Calculated properties

Task: estimate the r²SCAN+rVV10 result for the antipolar Pbca phase of ZrO2 with Sc substituted on 12.5% of the cation sites and 3.12% of the O sites vacant for charge compensation (lattice-matched to the polar phase's (111) plane under 0% biaxial strain, own minimum-energy orientation, cation disorder from a single Zr28Sc4O62 SQS).
Answer: CN_eff(Sc) 6.4, average bond length l_av of Sc 2.140 Å, CN_eff(Zr) 6.6, average bond length l_av of Zr 2.141 Å, CN_eff(O) 3.4 and average bond length l_av of O 2.141 Å

Q: What does HISS give for a near-interface hydrogen interstitial in a-HfO2/ML-WSe2 (on the a-HfO2 side, 5.6 Å from interface 2, bonds: 1 O at charge +1, 3 Hf at charge -1) (remark: one site in one model; the same calculation in HSE06 missed its lab check)?
A: The effective correlation energy U for defect charge q = 0 is -3.79 eV.

Task: estimate the HSE06 result for an As dangling bond (backed by two Ga and one As) with O in place of the As near the interface of Al2O3 on As-terminated GaAs(001) (in the GaAs layer, 1.2 Å from its lower arsenic-terminated (001) boundary with Al2O3 (interface 2)) (remark: one site in one model; one charge is only metastable; the defect moves or rebonds away from this site; this method missed its lab check).
Answer: trap energy E_T − E_V for the +2/+1 transition, with respect to the GaAs valence band -0.36 eV

Q: What does HSE06 on r²SCAN geometries give for a Zn atom (bonded to 4 O; to 3 O without the defect; 2.41 Å from the defect) at interstitial H (charge -1; as a hydroxyl; nearest metals Zn at 2.4 Å, Zn at 2.4 Å, Zn at 2.7 Å, Zn at 2.8 Å and Zn at 2.9 Å) in amorphous indium zinc oxide with an atomic In:Zn ratio of 1:3 (remark: such values missed their lab check; a learned potential made the glass; it may ionize in a larger cell; metals trap two of the electrons, and in HSE06 such forms are almost never as stable as charge +1; includes a lasting rearrangement of the glass)?
A: The C_Q(⁶⁷Zn) is 28.8 MHz.

Q: What does r2SCAN give for the complex formed by Ti substituting for Si and a Si monovacancy (Ti_Si–V_Si) in 4H-CSi (hk configuration on Si sites, total magnetic moment 2 μ_B for q = -2 and 1 μ_B for q = -3) (remark: from an extrapolated curve; such barriers missed their lab check, and real ones can be far lower)?
A: The classical electron-capture energy barrier from the crossing of the configuration-coordinate curves, initial charge -2 is 0.00 eV.

Task: estimate the r2SCAN result for an O atom (bonded to 4 In; 3.22 Å from the defect) at an O vacancy (charge +2; the missing O was bonded to 4 In; nearest metals In at 2.5 Å, In at 2.5 Å, In at 2.5 Å, In at 2.7 Å and In at 3.5 Å) in In2O3 with an amorphous structure (remark: such values missed their lab check; a learned potential made the glass).
Answer: electric quadrupole coupling constant C_Q of the O-17 nucleus 2.09 MHz and quadrupolar asymmetry parameter η_Q 0.32

Task: estimate the HSE06 on r²SCAN geometries result for an extra Co atom in hydrogenated amorphous carbon (a-C:H) with 36% H (charge -1, Fermi level at mid-gap, mean over cells' lowest sites) (remark: not checked against measurements; the glass is a bond-switching model; the glass settled further in some cells; an electronic state is unsure).
Answer: formation energy with μ_Co set to the energy of an isolated Co atom -1.00 eV

Q: What does PBEsol ΔSCF on r²SCAN+rVV10 geometries give for an O atom (in C11H19O2Ti; bonded to C and Ti) of the adsorbed product of the step O-Ti(C5Me5)(OMe)2* + H2O → O-Ti(C5Me5)(OH)(OMe)* + MeOH (earlier: Ti(C5Me5)(OMe)3 binds at O-H and loses OMe as MeOH) on hydroxylated anatase TiO2(001), with 4.7 terminal OH per nm² (coverage 0.78 per nm²) (remark: not checked against measurements; the real surface's full reconstruction is left out; the product may have lower forms)?
A: The core-level O 1s binding-energy shift (relative to O bonded to C and Ti in gaseous Ti(C5Me5)(OMe)3) is 0.65 eV.